r²SCAN with HSE06 band edges run on Cu2GaAlSe2S2 in C2, Si on Ga's site, in the growth that favours it most (remark: further charges may be stable) finished: formation energy with Fermi level at valence band top (charge +1) = -0.46 eV, formation energy with Fermi level at valence band top (charge 0) = 1.52 eV, formation energy with Fermi level at valence band top (charge -1) = 3.39 eV
r²SCAN+U run on O7 Si2 Ti2(110) slab in C2/m, No. 12, outermost layer 2 O, subsurface Ti, from the bulk band edges finished: ionization energy = 5.12 eV
r²SCAN+rVV10 with HSE06 band edges run on As4 Cd1 In4 S1 in R3m, No. 160, Cd-site Li (LiCd) finished: transition level above valence band (0/-1) = 0.04 eV, transition level below conduction band (0/-1) = 0.44 eV
r²SCAN with HSE06 band edges run on tetragonal Sr2MgWO6, Sr antisite on the Mg site (SrMg) finished: transition level above valence band (+1/0) = 1.03 eV, transition level below conduction band (+1/0) = 3.43 eV